First-principles data

Crystal; Symmetry; System; Functional; Remark; Result
InGa2Te3; C2/m; Sb on Te's site, site 4i at 0.16 0 0.69; r²SCAN+rVV10 with HSE06 band edges; -; "(0/−) charge transition level above the VBM 0.15 eV; (0/−) charge transition level below the CBM 1.46 eV"
In0.75Gd1.25O3; Ia-3; substitutionally disordered alloy; r2SCAN meta-GGA; -; atomic volume 14.8 Å³/atom
double perovskite Sr2ZnMoO6; I4/m; manganese incorporated on the zinc sublattice; HSE06 hybrid DFT; -; "(+/0) charge transition level above the VBM 2.72 eV; (+/0) charge transition level below the CBM 0.92 eV"
Nb2PS10; P21212; (001) face, S-terminated, with 2 S beneath; r²SCAN+rVV10; -; calculated electronic band gap of the surface 1.65 eV
ZnAl2O4 spinel; Fd-3m; interstitial H; r²SCAN with HSE06 band edges; -; "(+/−) charge transition level above the VBM 4.50 eV; (+/−) charge transition level below the CBM 1.49 eV"
BaSrNiIr; R3m; -; r²SCAN+rVV10; -; "layer strain upon isolation from the bulk 0.5 %; basal spacing of the crystal 8.21 angstrom; shortest interlayer contact distance d_min 4.86 angstrom"
NiPdSi2; Pmc21; (001) face, terminated by half a layer of Si, with NiPd beneath and, on the other side, terminated by half a layer of Si, with Si and NiPd beneath; r2SCAN meta-GGA; -; "average surface energy 1.87 J/m2; directionally averaged mean tensile surface stress f 2.2 N/m"
monoclinic HfO2; -; lutetium–lutetium complex (Lu_Hf–Lu_Hf); HSE06 hybrid DFT; -; total spin moment for q = -2 0 μB
K2Si2O5; Cc; nitrogen incorporated on the oxygen sublattice, Wyckoff position 4a (0.18, 0.17, 0.32); r²SCAN with HSE06 band edges; further charges may be stable; "unpaired electron number in the q = 0 state 1; unpaired electron number in the q = -1 state 0.00"
ordered AgAlTe1.5S0.5; C2; (001) face, Te-terminated, with Al beneath, from the bulk band edges; HSE06 hybrid DFT; -; valence band maximum below the vacuum level 5.91 eV
NaFeZr2F11; C2/m; (11-1) surface, ending in FeF2 over F, from the bulk band edges; r²SCAN+U; -; conduction band minimum below the vacuum level 2.78 eV
Ti2TlC MAX phase; -; (0001) face, Ti-terminated, with C beneath; r2SCAN meta-GGA; -; work function φ 4.63 eV
TaNbO5; Cc; (20-1) face, terminated by half a layer of O, with Nb and 2 O beneath, from the bulk band edges; HSE06 hybrid DFT; -; valence band maximum below the vacuum level 9.79 eV
NdBi2O4Br; P4/mmm; bromine vacancy; r²SCAN with HSE06 band edges; 4f levels left out; "(+/0) charge transition level above the VBM 2.13 eV; (+/0) charge transition level below the CBM 0.01 eV"
Dy2O3; Ia-3; Mg on Dy's site, site 8a at 0 0 0, in the growth that favours it most; r²SCAN with HSE06 band edges; further charges may be stable; "formation energy at the VBM for charge state +1 1.85 eV; formation energy at the VBM for charge state 0 2.29 eV; formation energy at the VBM for charge state -1 3.44 eV"
Ca3Ge4; P63/m; antimony incorporated on the germanium sublattice, 12i site at (0.09, 0.35, 0.1), under the growth conditions most favorable for the defect; r²SCAN with HSE06 band edges; -; formation energy (E_F = E_g/2) 0.64 eV